First-principles data

compound, space group, functional, result
Hf2ZrN4, Pnma, DD-r²SCANH with spin-orbit coupling, "DD-r²SCANH direct–fundamental gap difference E_g,dir − E_g 0.00 eV"
orthorhombic CaCu10Zn2, "Fmmm, no. 69", r²SCAN with the coupling to phonons, "electronic heat capacity coefficient calculated with r2SCAN, after any correction for spin-orbit interaction 12.82 mJ/(mol K²)"